First-principles data

HSE06 predicts that CrCl$_3$·6H$_2$O in R-3c has a calculated VBM–CBM gap of 5.04 eV.